Simulation summary

r²SCAN gives the rhombohedral Co3Rh2Ru2 (11-20) surface (R3m, #160) (film 3.9 angstroms in thickness) (remark: doubtful) an electron work function of 4.37 eV. r²SCAN+rVV10 predicts that the hexagonal Co3Ta2Si (10-10) surface (P6_3/mmc, #194) (film 4.2 angstroms in thickness) has an electron work function of 4.26 eV. r²SCAN gives the monoclinic Cu6Ni (001) surface (C2/m, #12) (film 7.5 angstroms in thickness) an electron work function of 4.54 eV. PBEsol gives the tetragonal Ag5Au (110) surface (P4/mmm, #123) (film 8.2 angstroms in thickness) an electron work function of 4.47 eV.